Compound; Symmetry; System; Theory; Remark; Substitution energy [eV]
beta-Ge3N4; P63/m; Ir substituting for Ge, 1 in 18; r2SCAN; doubtful: two programs disagree under PBEsol; 4.5